Simulation summary

crystal; space group; method; remark; average distance from the Ga site to its 4 nearest neighbors [Å]
GaSBr; C2/m, #12; HSE06+D3; -; 2.317
Ga2Ca2SrAs4; C2/m, #12; r2SCAN meta-GGA; -; 2.534
CuAu-ordered copper thiogallate; P-4m2, #115; r2SCAN meta-GGA; doubtful: two programs disagree under PBEsol; 2.304
strontium gallate; P21, #4; r2SCAN meta-GGA; -; 1.843